DFT results

Q: What does r²SCAN give for Co3Ni in P-6m2?
A: The smallest cobalt–cobalt separation d_min is 2.46 Å and the smallest nickel–nickel separation d_min is 2.47 Å.

Task: estimate the r²SCAN result for Ti5S4 in I4/m, #87.
Answer: hyperbolic window width 0.00 eV and average interband ε₂ between 800 and 2500 nm 35